Task: estimate the r2SCAN result for ZnHfN₂ [P3m1, no. 156] (+3% uniaxial strain along [0001]).
Answer: energy relative to the unstrained cell 11.75 meV/atom and uniaxial stress, positive in tension 10.47 GPa

Task: estimate the PBEsol result for ZrSi2C3 [Imm2].
Answer: theoretical band gap 0.29 eV

Q: What does r2SCAN give for Ag₂HgGeS₂Te₂ [Fmm2, no. 42]?
A: The volume is 27.7 Å³ per atom.

Task: estimate the HSEsol result for HgBe₃S₂Te₂ [P3m1, no. 156].
Answer: density of states within about 0.2 eV of the Fermi level 0.180 states/eV per atom